Computed values

[DFT-PBEsol] CoPdSi2 (space group P21), -2.4% uniaxial strain along [100]: longest Co bond length in the first coordination shell = 2.881 Å, mean strain normal to the load axis = 0.964 %
[DFT-PBE] Co1 Mo2 Ru3 (space group No. 8), uniaxially strained by +2.4% along [010]: longest Co bond length in the first coordination shell = 2.810 Å, mean strain normal to the load axis = -0.714 %